Calculated properties

RuSi (Pm-3m), Ge migration by the vacancy mechanism, on Ru's site, paired with a vacancy of Ru
functional: r²SCAN
remark: this method missed its lab check; may not be converged with the cell's size; an upper bound
diffusion activation energy at constant vacancy concentration: 2.67 eV